Computed values

V/CdSe(0001) by DFT-r2SCAN => interface energy E_int 0.04 J/m2
TiN(001)–MgO(001) (rock salt structure) interface by r²SCAN+rVV10 (remark: this method failed a lab check: a work of adhesion's change between two substrates) => W_sep 0.55 J/m2, work of adhesion (limited to the metal's work of cohesion) 0.55 J/m2, Young's contact angle 134 degrees
P4/nmm SrTiN2(001) on Fd-3m La2Sn2O7(100) by r²SCAN+rVV10 => shortest interatomic distance across the interface 2.07 Å
NaTl-type LiGa(110) on top of rhombohedral LaAlO3(11-20) by r²SCAN+rVV10 => shortest interatomic distance across the interface 1.77 Å, potential step due to the interface dipole 1.02 eV
Nb6C5 on AlGaN2(000-1) by r²SCAN with HSE06 band edges (remark: this method failed its lab check) => φ_Bn 1.73 eV, φ_Bp 2.46 eV
interface between a-Si0.6Pr0.4O1.8 and GaN by dielectric-dependent PBE0 (remark: a learned potential made the glass; 4f levels left out) => calculated band-gap energy of the gate insulator 7.193 eV
Nb3Se4/Si(111) by r²SCAN with HSE06 band edges (remark: this method failed its lab check) => φ_Bn 0.42 eV, φ_Bp 0.69 eV
Pt5Ga3 on AlN(0001) by r²SCAN with HSE06 band edges (remark: this method failed its lab check) => φ_Bn 3.21 eV, φ_Bp 2.39 eV
cubic CsHgF3(100) grown on hexagonal NaO(10-10) by r²SCAN+rVV10 with HSE06 band edges => valence-band offset (CsHgF3 minus NaO) -1.39 eV, conduction-band offset (CsHgF3 minus NaO) -3.03 eV
tetragonal Zr3Ge(110) on top of hexagonal TaB2(0001) by r²SCAN+rVV10 => W_sep 6.48 J/m2, shortest interatomic distance across the interface 2.39 Å, work function of Zr3Ge minus that of TaB2 -2.57 eV
antifluorite Ir2P(110) on top of pyrochlore La2Zr2O7(110) by r²SCAN+rVV10 => shortest interatomic distance across the interface 2.07 Å, potential step due to the interface dipole 1.75 eV
cubic AlAs(110) on top of rhombohedral Ga7Te10(01-12) by r²SCAN+rVV10 => W_sep 0.62 J/m2, shortest interatomic distance across the interface 2.43 Å, potential step due to the interface dipole -0.30 eV
cubic CoSi(110) on top of cubic Gd2O3(110) by r²SCAN+rVV10 => shortest interatomic distance across the interface 1.68 Å, potential step due to the interface dipole 2.93 eV
ferroelectric orthorhombic ZrO2(110) on top of rhombohedral CdCN2(01-12) by r²SCAN+rVV10 => W_sep 1.65 J/m2, shortest interatomic distance across the interface 2.25 Å, potential step due to the interface dipole -0.01 eV
tetragonal BaTe2(101) grown on cubic Cs2SnCl6(100) by r²SCAN+rVV10 with HSE06 band edges => valence-band offset (BaTe2 minus Cs2SnCl6) 3.62 eV, conduction-band offset (BaTe2 minus Cs2SnCl6) 0.78 eV
interstitial Cu at the InAs/GaSb(001) interface, sheet concentration of 1.33×10¹⁴ atoms/cm² by DFT-HSE06 => segregation energy from bulk GaSb -0.14 eV, segregation energy from bulk InAs 0.00 eV, impurity transfer energy from bulk GaSb to bulk InAs -0.14 eV
cubic Cs2GeF6(111) on top of 6H SiC(0001)B by r²SCAN+rVV10 => W_sep 0.60 J/m2, shortest interatomic distance across the interface 1.82 Å, potential step due to the interface dipole -3.14 eV
Ni(111) on SrO-ended SrTiO3(001) (cubic perovskite structure) by r²SCAN+rVV10 => interlayer distance at the interface 2.37 Å
interface between a-Ti0.6Si0.4O1.45N0.36 and InP by dielectric-dependent PBE0 (remark: a learned potential made the glass; this method failed its lab check) => calculated band-gap energy of the gate insulator 4.721 eV
Ga replacing Ge or Si at the interface between Ge and the Si(110) substrate, sheet concentration of 0.8×10¹⁴ atoms/cm² by DFT-r2SCAN => E(impurity at interface) − E(impurity in bulk Si) -0.42 eV, E(impurity at interface) − E(impurity in bulk Ge) 0.04 eV
crystalline MoVN2 on amorphous Al2O3 with 7 O/nm² between them by r²SCAN with HSE06 band edges (remark: a learned potential made the glass; doubtful) => φ_Bp 2.315 eV
Ir(001)–TiO2-terminated SrTiO3(001) (cubic perovskite structure) interface by r²SCAN+rVV10 => interlayer distance at the interface 2.07 Å
cubic La(100) on top of tetragonal Sr3Ti2O7(001) by r²SCAN+rVV10 => shortest interatomic distance across the interface 2.29 Å, potential step due to the interface dipole 1.34 eV
Y5Ge3 on 6H-SiC(000-1) by DFT-r2SCAN => interface energy E_int 1.39 J/m2